DFT results

Ni3Sn4 (C2/m), axes b < c < a
functional: r²SCAN + Boltzmann transport with electron-phonon scattering
remark: this method missed its lab check
phonon-limited resistivity at 295 K (from the conductivity's mean over directions): 13.0 μΩ cm
electron mean free path at 295 K, as ρλ over the phonon-limited resistivity: 10.6 nm

L12 ZrRh₃
functional: r²SCAN + Boltzmann transport
remark: this method missed its lab check
phonon-limited resistivity at 295 K: 11.7 μΩ cm
phonon-limited resistivity at 373 K: 15.0 μΩ cm
phonon-limited resistivity at 673 K: 27.0 μΩ cm

NiCuSb₂ (P-3m1)
functional: PBEsol + Boltzmann transport with electron-phonon scattering
remark: the same calculation in r2SCAN missed its lab check
phonon-limited resistivity at 295 K (along a): 7.38 μΩ cm
phonon-limited resistivity at 295 K (along c): 12.4 μΩ cm
phonon-limited resistivity at 295 K (from the conductivity's mean over directions): 8.54 μΩ cm
electron mean free path at 295 K, as ρλ over the phonon-limited resistivity: 12.7 nm

NiAs-type IrSn
functional: r²SCAN + Boltzmann transport
remark: this method missed its lab check
phonon-limited resistivity at 295 K (along a): 7.83 μΩ cm
phonon-limited resistivity at 295 K (along c): 17.2 μΩ cm
phonon-limited resistivity at 295 K (averaged over directions): 9.56 μΩ cm

B2 RhZn
functional: RPBE + Boltzmann transport
remark: the same calculation in r2SCAN missed its lab check
phonon-limited resistivity at 295 K: 5.62 μΩ cm
phonon-limited resistivity at 373 K: 7.27 μΩ cm
phonon-limited resistivity at 673 K: 13.5 μΩ cm

Cu₂Al₃ (P-3m1)
functional: r²SCAN + Boltzmann transport
remark: this method missed its lab check
phonon-limited resistivity at 295 K (along a): 6.11 μΩ cm
phonon-limited resistivity at 295 K (along c): 7.54 μΩ cm
phonon-limited resistivity at 295 K (averaged over directions): 6.52 μΩ cm

L21 LuCu₂In
functional: PBEsol + Boltzmann transport
remark: the same calculation in r2SCAN missed its lab check
phonon-limited resistivity at 295 K: 13.8 μΩ cm
phonon-limited resistivity at 373 K: 17.5 μΩ cm
phonon-limited resistivity at 673 K: 31.0 μΩ cm

Ni₅Al₃ (Cmmm), a < b setting
functional: r²SCAN + Boltzmann transport
remark: this method missed its lab check
phonon-limited resistivity at 295 K (along a): 10.8 μΩ cm
phonon-limited resistivity at 295 K (along b): 18.6 μΩ cm
phonon-limited resistivity at 295 K (along c): 10.8 μΩ cm
phonon-limited resistivity at 295 K (averaged over directions): 12.6 μΩ cm

ZrNi2Si2 (I4/mmm)
functional: RPBE + Boltzmann transport
remark: the same calculation in r2SCAN missed its lab check
phonon-limited resistivity at 295 K (along a): 17.1 μΩ cm
phonon-limited resistivity at 295 K (along c): 9.35 μΩ cm
phonon-limited resistivity at 295 K (averaged over directions): 13.4 μΩ cm

Ca₂MgPt₂ (Immm)
functional: RPBE + Boltzmann transport
remark: the same calculation in r2SCAN missed its lab check
phonon-limited resistivity at 295 K (along a): 8.20 μΩ cm
phonon-limited resistivity at 295 K (along b): 7.85 μΩ cm
phonon-limited resistivity at 295 K (along c): 12.1 μΩ cm
phonon-limited resistivity at 295 K (averaged over directions): 9.03 μΩ cm

ScNi₂Ga (Fm-3m)
functional: RPBE + Boltzmann transport with electron-phonon scattering
remark: the same calculation in r2SCAN missed its lab check
phonon-limited resistivity at 295 K: 21.1 μΩ cm
electron mean free path at 295 K, as ρλ over the phonon-limited resistivity: 4.24 nm

1T-CoTe₂
functional: PBEsol + Boltzmann transport with electron-phonon scattering
remark: the same calculation in r2SCAN missed its lab check; without dispersion, so weakly bound layers or chains may lie too far apart
phonon-limited resistivity at 295 K (along a): 18.5 μΩ cm
phonon-limited resistivity at 295 K (along c): 41.5 μΩ cm
phonon-limited resistivity at 295 K (from the conductivity's mean over directions): 22.7 μΩ cm
electron mean free path at 295 K, as ρλ over the phonon-limited resistivity: 6.09 nm

L12 Pd₃Sn
functional: RPBE + Boltzmann transport with electron-phonon scattering
remark: the same calculation in r2SCAN missed its lab check
phonon-limited resistivity at 295 K: 29.3 μΩ cm
electron mean free path at 295 K, as ρλ over the phonon-limited resistivity: 18.8 nm

Sc₂RuIn (P4/mmm)
functional: PBEsol + Boltzmann transport
remark: the same calculation in r2SCAN missed its lab check
phonon-limited resistivity at 295 K (along a): 17.1 μΩ cm
phonon-limited resistivity at 295 K (along c): 9.65 μΩ cm
phonon-limited resistivity at 295 K (averaged over directions): 13.6 μΩ cm

V₂GaC MAX phase
functional: r²SCAN + Boltzmann transport
remark: this method missed its lab check
phonon-limited resistivity at 295 K (along a): 17.5 μΩ cm
phonon-limited resistivity at 295 K (along c): 42.1 μΩ cm
phonon-limited resistivity at 295 K (averaged over directions): 21.7 μΩ cm

FeB-type TiSi (Pnma), axes b < c < a
functional: r²SCAN + Boltzmann transport with electron-phonon scattering
remark: this method missed its lab check
phonon-limited resistivity at 295 K (along a): 21.0 μΩ cm
phonon-limited resistivity at 295 K (along b): 20.2 μΩ cm
phonon-limited resistivity at 295 K (along c): 20.3 μΩ cm
phonon-limited resistivity at 295 K (from the conductivity's mean over directions): 20.5 μΩ cm
electron mean free path at 295 K, as ρλ over the phonon-limited resistivity: 15.2 nm

Au₃Cd (Pm-3m)
functional: RPBE + Boltzmann transport with electron-phonon scattering
remark: the same calculation in r2SCAN missed its lab check
phonon-limited resistivity at 295 K: 7.23 μΩ cm
electron mean free path at 295 K, as ρλ over the phonon-limited resistivity: 12.6 nm

B19 MoRh (Pmma)
functional: PBEsol + Boltzmann transport
remark: the same calculation in r2SCAN missed its lab check; the lattice has imaginary phonons at 295 K in one or more functionals
phonon-limited resistivity at 295 K (along a): 11.4 μΩ cm
phonon-limited resistivity at 295 K (along b): 9.56 μΩ cm
phonon-limited resistivity at 295 K (along c): 11.2 μΩ cm
phonon-limited resistivity at 295 K (averaged over directions): 10.6 μΩ cm

CdI2-type RhTe₂
functional: PBEsol + Boltzmann transport with electron-phonon scattering
remark: the same calculation in r2SCAN missed its lab check; without dispersion, so weakly bound layers or chains may lie too far apart
phonon-limited resistivity at 295 K (along a): 23.3 μΩ cm
phonon-limited resistivity at 295 K (along c): 43.4 μΩ cm
phonon-limited resistivity at 295 K (from the conductivity's mean over directions): 27.6 μΩ cm
electron mean free path at 295 K, as ρλ over the phonon-limited resistivity: 4.35 nm

MgAl2 (I41/amd)
functional: r²SCAN + Boltzmann transport
remark: this method missed its lab check
phonon-limited resistivity at 295 K (along a): 5.37 μΩ cm
phonon-limited resistivity at 295 K (along c): 6.41 μΩ cm
phonon-limited resistivity at 295 K (averaged over directions): 5.67 μΩ cm

CsCl-type MgAu
functional: r²SCAN + Boltzmann transport
remark: this method missed its lab check
phonon-limited resistivity at 295 K: 5.73 μΩ cm
phonon-limited resistivity at 373 K: 7.30 μΩ cm
phonon-limited resistivity at 673 K: 13.3 μΩ cm

CrB-type NbB (Cmcm)
functional: r²SCAN + Boltzmann transport
remark: this method missed its lab check
phonon-limited resistivity at 295 K (along a): 12.4 μΩ cm
phonon-limited resistivity at 295 K (along b): 8.71 μΩ cm
phonon-limited resistivity at 295 K (along c): 8.17 μΩ cm
phonon-limited resistivity at 295 K (averaged over directions): 9.44 μΩ cm

LiIrGa2 (Fm-3m)
functional: RPBE + Boltzmann transport with electron-phonon scattering
remark: the same calculation in r2SCAN missed its lab check
phonon-limited resistivity at 295 K: 20.0 μΩ cm
electron mean free path at 295 K, as ρλ over the phonon-limited resistivity: 4.14 nm

Al2Y (Fd-3m)
functional: r²SCAN + Boltzmann transport
remark: this method missed its lab check
phonon-limited resistivity at 295 K: 28.1 μΩ cm
phonon-limited resistivity at 373 K: 36.1 μΩ cm
phonon-limited resistivity at 673 K: 61.6 μΩ cm